Computed values

the aqueous cleavage of the Si-O bond of SiH(OH)2-OSiH3 (a cluster model of hydrogen silsesquioxane) by water (3 further explicit waters, in pure water, associative path) was studied in ωB97M-V/C-PCM//B3LYP-D4 (remark: this method missed its lab check; in ωB97M-V/SMD it lies below a neighboring minimum, so is no barrier from that side), where its G_rel of the 1st TS (Si–O formation with 2-fold H transfer, 25 °C, separated reactants as reference) equals 88.2 kJ mol⁻¹ and its Gibbs free energy of TS2 (Si–O bond cleavage with H transfer) relative to the separated reactants at 25 °C equals 79.3 kJ mol⁻¹.